| formula | system | theory | remark | result |
|---|---|---|---|---|
| the gas-phase reaction Zr(NCO)(OMe)3 → Zr(OMe)3 + NCO | - | a collision-limit estimate on CCSD(T)//PBE0-D3(BJ) | not checked against measurements | log10 of an upper bound on the high-pressure rate constant in s⁻¹ (200 °C) -36.4; log10 of an upper bound on the high-pressure rate constant in s⁻¹ (300 °C) -26.6; log10 of an upper bound on the high-pressure rate constant in s⁻¹ (400 °C) -19.7 |
| the gas-phase reaction ZrCp2(NMe2)2 → ZrCp2(NMe2) + NMe2 | - | a collision-limit estimate on ωB97M(2)//PBE0-D3(BJ) | not checked against measurements | log10 of an upper bound on the high-pressure rate constant in s⁻¹ (200 °C) -12.0; log10 of an upper bound on the high-pressure rate constant in s⁻¹ (300 °C) -6.5; log10 of an upper bound on the high-pressure rate constant in s⁻¹ (400 °C) -2.6 |
| gas-phase reaction SiF4(NH3) → SiF4 + NH3 | - | a collision-limit estimate on r2SCAN-D4//PBE0-D3(BJ) | not checked against measurements | log10 of an upper bound on the high-pressure rate constant in s⁻¹ (200 °C) 13.0 |
| gas-phase reaction Ge(tBu)Cl3 → GeCl3 + tBu | - | a collision-limit estimate on CCSD(T)//PBE0-D3(BJ) | not checked against measurements | log10 of an upper bound on the high-pressure rate constant in s⁻¹ (200 °C) -14.7; log10 of an upper bound on the high-pressure rate constant in s⁻¹ (300 °C) -8.5; log10 of an upper bound on the high-pressure rate constant in s⁻¹ (400 °C) -4.2 |
| gas-phase reaction AsCl2(NEt2) → AsCl2 + NEt2 | - | a collision-limit estimate on CCSD(T)//PBE0-D3(BJ) | not checked against measurements | log10 of an upper bound on the high-pressure rate constant in s⁻¹ (200 °C) -8.1; log10 of an upper bound on the high-pressure rate constant in s⁻¹ (300 °C) -3.3; log10 of an upper bound on the high-pressure rate constant in s⁻¹ (400 °C) 0.1 |
| gas-phase reaction BCl2(OSiH3) → BCl2 + OSiH3 | - | a collision-limit estimate on PBE0-D3(BJ) | not checked against measurements | log10 of an upper bound on the high-pressure rate constant in s⁻¹ (200 °C) -47.4; log10 of an upper bound on the high-pressure rate constant in s⁻¹ (300 °C) -35.8; log10 of an upper bound on the high-pressure rate constant in s⁻¹ (400 °C) -27.7 |
| gas-phase reaction WF5I → WF5 + I | - | a collision-limit estimate on ωB97M-V//PBE0-D3(BJ) | not checked against measurements; unsure, as CCSD(T) disagrees | log10 of an upper bound on the high-pressure rate constant in s⁻¹ (200 °C) 2.6; log10 of an upper bound on the high-pressure rate constant in s⁻¹ (300 °C) 5.2; log10 of an upper bound on the high-pressure rate constant in s⁻¹ (400 °C) 7.0 |
| gas-phase reaction AlH2(NEtMe) → AlH(NEtMe) + H | - | a collision-limit estimate on CCSD(T)//PBE0-D3(BJ) | not checked against measurements | log10 of an upper bound on the high-pressure rate constant in s⁻¹ (200 °C) -23.5; log10 of an upper bound on the high-pressure rate constant in s⁻¹ (300 °C) -16.5; log10 of an upper bound on the high-pressure rate constant in s⁻¹ (400 °C) -11.6 |
| gas-phase reaction Ti(NMe2)(OMe)3 → Ti(OMe)3 + NMe2 | - | a collision-limit estimate on r2SCAN-D4//PBE0-D3(BJ) | not checked against measurements | log10 of an upper bound on the high-pressure rate constant in s⁻¹ (200 °C) -11.2; log10 of an upper bound on the high-pressure rate constant in s⁻¹ (300 °C) -5.6; log10 of an upper bound on the high-pressure rate constant in s⁻¹ (400 °C) -1.6 |
| gas-phase reaction Ti(NMe2)3(SH) → Ti(NMe2)3 + SH | - | a collision-limit estimate on r2SCAN-D4//PBE0-D3(BJ) | not checked against measurements | log10 of an upper bound on the high-pressure rate constant in s⁻¹ (200 °C) -23.2; log10 of an upper bound on the high-pressure rate constant in s⁻¹ (300 °C) -16.1; log10 of an upper bound on the high-pressure rate constant in s⁻¹ (400 °C) -11.1 |
| gas-phase reaction GeH3(OH) → GeH2(OH) + H | - | a collision-limit estimate on PBE0-D3(BJ) | not checked against measurements | log10 of an upper bound on the high-pressure rate constant in s⁻¹ (200 °C) -19.9; log10 of an upper bound on the high-pressure rate constant in s⁻¹ (300 °C) -13.5; log10 of an upper bound on the high-pressure rate constant in s⁻¹ (400 °C) -8.9 |
| gas-phase reaction PdCl → Pd + Cl | - | a collision-limit estimate on CCSD(T)//PBE0-D3(BJ) | not checked against measurements | log10 of an upper bound on the high-pressure rate constant in s⁻¹ (200 °C) -16.2; log10 of an upper bound on the high-pressure rate constant in s⁻¹ (300 °C) -10.9; log10 of an upper bound on the high-pressure rate constant in s⁻¹ (400 °C) -7.2 |
| gas-phase reaction Mg(acac)2(NHMe2) → Mg(acac)2 + HNMe2 | acac: acetylacetonato | a collision-limit estimate on PBE0-D3(BJ) | not checked against measurements | log10 of an upper bound on the high-pressure rate constant in s⁻¹ (200 °C) 10.7; log10 of an upper bound on the high-pressure rate constant in s⁻¹ (300 °C) 12.0; log10 of an upper bound on the high-pressure rate constant in s⁻¹ (400 °C) 12.8 |
| gas-phase reaction TaF5 → TaF4 + F | - | a collision-limit estimate on r2SCAN-D4//PBE0-D3(BJ) | not checked against measurements | log10 of an upper bound on the high-pressure rate constant in s⁻¹ (200 °C) -46.8; log10 of an upper bound on the high-pressure rate constant in s⁻¹ (300 °C) -35.5; log10 of an upper bound on the high-pressure rate constant in s⁻¹ (400 °C) -27.6 |
| the gas-phase reaction SnMeCl3 → SnMeCl2 + Cl | - | a collision-limit estimate on r2SCAN-D4//PBE0-D3(BJ) | not checked against measurements | log10 of an upper bound on the high-pressure rate constant in s⁻¹ (200 °C) -22.4; log10 of an upper bound on the high-pressure rate constant in s⁻¹ (300 °C) -15.5; log10 of an upper bound on the high-pressure rate constant in s⁻¹ (400 °C) -10.6 |
| gas-phase reaction TeMe(iPr) → TeMe + iPr | - | a collision-limit estimate on ωB97M-V//PBE0-D3(BJ) | not checked against measurements; spin-orbit coupling is treated only roughly | log10 of an upper bound on the high-pressure rate constant in s⁻¹ (200 °C) -2.9; log10 of an upper bound on the high-pressure rate constant in s⁻¹ (300 °C) 0.9; log10 of an upper bound on the high-pressure rate constant in s⁻¹ (400 °C) 3.5 |
| gas-phase reaction W(OEt)5 → W(OEt)4 + OEt | - | a collision-limit estimate on r2SCAN-D4//PBE0-D3(BJ) | not checked against measurements | log10 of an upper bound on the high-pressure rate constant in s⁻¹ (200 °C) -14.3; log10 of an upper bound on the high-pressure rate constant in s⁻¹ (300 °C) -8.4; log10 of an upper bound on the high-pressure rate constant in s⁻¹ (400 °C) -4.2 |
| gas-phase reaction BiMe2(OtBu) → BiMe2 + OtBu | - | a collision-limit estimate on CCSD(T)//PBE0-D3(BJ) | not checked against measurements | log10 of an upper bound on the high-pressure rate constant in s⁻¹ (200 °C) -10.2; log10 of an upper bound on the high-pressure rate constant in s⁻¹ (300 °C) -5.1; log10 of an upper bound on the high-pressure rate constant in s⁻¹ (400 °C) -1.5 |
| gas-phase reaction ZrCp2(NEt2)2 → ZrCp2(NEt2) + NEt2 | - | a collision-limit estimate on PBE0-D3(BJ) | not checked against measurements | log10 of an upper bound on the high-pressure rate constant in s⁻¹ (200 °C) -7.8; log10 of an upper bound on the high-pressure rate constant in s⁻¹ (300 °C) -2.8; log10 of an upper bound on the high-pressure rate constant in s⁻¹ (400 °C) 0.7 |
| gas-phase reaction Mo(PF3)5 → Mo(PF3)4 + PF3 | - | a collision-limit estimate on r2SCAN-D4//PBE0-D3(BJ) | not checked against measurements | log10 of an upper bound on the high-pressure rate constant in s⁻¹ (200 °C) -0.2; log10 of an upper bound on the high-pressure rate constant in s⁻¹ (300 °C) 3.0; log10 of an upper bound on the high-pressure rate constant in s⁻¹ (400 °C) 5.3 |
| gas-phase reaction Ga(OH)2 → Ga(OH) + OH | - | a collision-limit estimate on ωB97M(2)//PBE0-D3(BJ) | not checked against measurements | log10 of an upper bound on the high-pressure rate constant in s⁻¹ (200 °C) -6.2; log10 of an upper bound on the high-pressure rate constant in s⁻¹ (300 °C) -2.2; log10 of an upper bound on the high-pressure rate constant in s⁻¹ (400 °C) 0.7 |
| gas-phase reaction BiCl2(OMe) → BiCl2 + OMe | - | a collision-limit estimate on r2SCAN-D4//PBE0-D3(BJ) | not checked against measurements | log10 of an upper bound on the high-pressure rate constant in s⁻¹ (200 °C) -7.8; log10 of an upper bound on the high-pressure rate constant in s⁻¹ (300 °C) -3.2; log10 of an upper bound on the high-pressure rate constant in s⁻¹ (400 °C) 0.0 |
| gas-phase reaction [LiEt]2 → 2 LiEt | - | a collision-limit estimate on ωB97M(2)//PBE0-D3(BJ) | not checked against measurements | log10 of an upper bound on the high-pressure rate constant in s⁻¹ (200 °C) -2.3; log10 of an upper bound on the high-pressure rate constant in s⁻¹ (300 °C) 1.3; log10 of an upper bound on the high-pressure rate constant in s⁻¹ (400 °C) 3.8 |
| gas-phase reaction HfCp(NMe2)3 → Hf(NMe2)3 + Cp | - | a collision-limit estimate on CCSD(T)//PBE0-D3(BJ) | not checked against measurements | log10 of an upper bound on the high-pressure rate constant in s⁻¹ (200 °C) -26.4; log10 of an upper bound on the high-pressure rate constant in s⁻¹ (300 °C) -18.3; log10 of an upper bound on the high-pressure rate constant in s⁻¹ (400 °C) -12.6 |
| gas-phase reaction ZrCl3(OSiH3) → ZrCl3 + OSiH3 | - | a collision-limit estimate on PBE0-D3(BJ) | not checked against measurements | log10 of an upper bound on the high-pressure rate constant in s⁻¹ (200 °C) -40.6; log10 of an upper bound on the high-pressure rate constant in s⁻¹ (300 °C) -30.2; log10 of an upper bound on the high-pressure rate constant in s⁻¹ (400 °C) -22.9 |
| the gas-phase reaction CuCl2 → CuCl + Cl | - | a collision-limit estimate on r2SCAN-D4//PBE0-D3(BJ) | not checked against measurements | log10 of an upper bound on the high-pressure rate constant in s⁻¹ (200 °C) -17.9; log10 of an upper bound on the high-pressure rate constant in s⁻¹ (300 °C) -11.9; log10 of an upper bound on the high-pressure rate constant in s⁻¹ (400 °C) -7.7 |
| gas-phase reaction MgCpI → MgCp + I | - | a collision-limit estimate on PBE0-D3(BJ) | not checked against measurements | log10 of an upper bound on the high-pressure rate constant in s⁻¹ (200 °C) -20.8; log10 of an upper bound on the high-pressure rate constant in s⁻¹ (300 °C) -14.3; log10 of an upper bound on the high-pressure rate constant in s⁻¹ (400 °C) -9.7 |
| gas-phase reaction GeCl3Br → GeCl3 + Br | - | a collision-limit estimate on CCSD(T)//PBE0-D3(BJ) | not checked against measurements | log10 of an upper bound on the high-pressure rate constant in s⁻¹ (200 °C) -17.7; log10 of an upper bound on the high-pressure rate constant in s⁻¹ (300 °C) -11.7; log10 of an upper bound on the high-pressure rate constant in s⁻¹ (400 °C) -7.4 |
| the gas-phase reaction AlCl2(hmds) → AlCl2 + hmds | hmds: bis(trimethylsilyl)amido | a collision-limit estimate on PBE0-D3(BJ) | not checked against measurements | log10 of an upper bound on the high-pressure rate constant in s⁻¹ (200 °C) -29.7; log10 of an upper bound on the high-pressure rate constant in s⁻¹ (300 °C) -20.9; log10 of an upper bound on the high-pressure rate constant in s⁻¹ (400 °C) -14.7 |
| gas-phase reaction Ti(CF3)(NMe2)3 → Ti(NMe2)3 + CF3 | - | a collision-limit estimate on CCSD(T)//PBE0-D3(BJ) | not checked against measurements | log10 of an upper bound on the high-pressure rate constant in s⁻¹ (200 °C) -15.7; log10 of an upper bound on the high-pressure rate constant in s⁻¹ (300 °C) -9.6; log10 of an upper bound on the high-pressure rate constant in s⁻¹ (400 °C) -5.3 |
| gas-phase reaction TiCl3(NEtMe) → TiCl3 + NEtMe | - | a collision-limit estimate on PBE0-D3(BJ) | not checked against measurements | log10 of an upper bound on the high-pressure rate constant in s⁻¹ (200 °C) -12.6; log10 of an upper bound on the high-pressure rate constant in s⁻¹ (300 °C) -7.0; log10 of an upper bound on the high-pressure rate constant in s⁻¹ (400 °C) -3.2 |
| gas-phase reaction GaEt3 → GaEt2 + Et | - | a collision-limit estimate on CCSD(T)//PBE0-D3(BJ) | not checked against measurements | log10 of an upper bound on the high-pressure rate constant in s⁻¹ (200 °C) -12.9; log10 of an upper bound on the high-pressure rate constant in s⁻¹ (300 °C) -7.2; log10 of an upper bound on the high-pressure rate constant in s⁻¹ (400 °C) -3.1 |